Computed values

r2SCAN ΔSCF gives a Ga atom (neighbours O at 1.83, 1.89 and 1.90 Å; H at 1.55 Å; nearest metal Zn at 3.06 Å; 1.55 Å from the defect) at interstitial H (charge -1; as H on metal; nearest metals Ga at 1.6 Å, In at 2.9 Å, Zn at 2.9 Å, In at 3.1 Å and Zn at 3.1 Å) in low-density a-InGaZnO4 (ρ = 4.75 g/cm³) (remark: not checked against measurements; a learned potential made the glass; the structure isn't a minimum in HSE06; usually not the lowest form at this charge; includes a lasting rearrangement of the glass; without the cell's charged background, about 0.2 eV higher per unit of positive charge) a Ga 2p core-level shift (CLS) from the mean Ga binding energy in the pristine film of -0.24 eV.